DFT results

ωB97M-V//PBE0-D3(BJ) predicts that gaseous MoCl5(NH3) has a spin multiplicity 2S+1 of the electronic ground state of 2.

RPBE//rev-vdW-DF2 gives the surface reaction cyclo[CH(SiCl3)CHCHCHCH]* → cyclo[CH(SiCl2)CHCHCHCH]* + Cl* over the Si-terminated (111) plane of CoSi2 (remark: not checked against measurements) a reaction energy for separately adsorbed reactants and products of 0.01 eV.

rev-vdW-DF2//r2SCAN+rVV10 predicts that a rearranged configuration of clean monoclinic HfO2(001) after HF adsorption at 11.4 molecules/nm² (1.05 nm² slab cell) (remark: a rebuilt layer, which a real surface needn't reach) has a shift of the vacuum level from the unmodified surface, relative to the potential deep in the slab of -1.05 eV.

LAK on r2SCAN geometries gives a Zn atom (bonded to 4 O at 1.88 to 2.08 Å) (the highest in coupling of 3 such) in amorphous In-Ga-Zn-O (In:Ga:Zn = 1:1:4) (pristine, quenched model 2) (remark: such values missed their lab check; a learned potential made the glass) a zinc-67 quadrupolar coupling C_Q of 22.7 MHz.